Simulation summary

| Crystal | Symmetry | System | Method | Result |
|---|---|---|---|---|
| GaAlAsSb | Pmc21 | -0.5% biaxial strain in the (100) plane | PBEsol | energy difference ΔE with respect to the unstrained lattice 0.515 meV atom⁻¹; average in-plane stress (tensile positive) -0.643 GPa |
| tetragonal YScIn2N4 | #99 | +1% biaxial strain in the (001) plane | SevenNet-l3i5+D3(BJ) (machine-learned potential) | energy difference ΔE with respect to the unstrained lattice 2.423 meV atom⁻¹; average in-plane stress (tensile positive) 2.937 GPa |
| hexagonal NaLuO2 | #194 | -1% uniaxial strain along [1-100] | PET-OMAD-S (machine-learned potential) | energy difference ΔE with respect to the unstrained lattice 1.094 meV atom⁻¹; uniaxial stress (+ tensile, − compressive) -2.802 GPa |
| tetragonal Na2HgSe2 | #139 | -1.6% biaxial strain in the (001) plane | PET-OMat-S (machine-learned potential) | energy difference ΔE with respect to the unstrained lattice 2.339 meV atom⁻¹; average in-plane stress (tensile positive) -0.801 GPa |
| D1a WNi4 | - | -2% uniaxial strain along [100] | CHGNet 0.3.0 (machine-learned potential) | energy difference ΔE with respect to the unstrained lattice 1.599 meV atom⁻¹; uniaxial stress (+ tensile, − compressive) -2.240 GPa |
| beta-HfMo2O8 | - | -3% uniaxial strain along [100] | PET-OMat-S (machine-learned potential) | energy difference ΔE with respect to the unstrained lattice 2.692 meV atom⁻¹; uniaxial stress (+ tensile, − compressive) -2.123 GPa |
| TiSi2-type RuAl2 | - | -1% biaxial strain in the (100) plane | MACE-MPA-0 (machine-learned potential) | energy difference ΔE with respect to the unstrained lattice 3.375 meV atom⁻¹; average in-plane stress (tensile positive) -3.985 GPa |
| orthorhombic IrAsTe | #31 | -2% biaxial strain in the (100) plane | r2SCAN | energy difference ΔE with respect to the unstrained lattice 15.50 meV atom⁻¹; average in-plane stress (tensile positive) -6.199 GPa |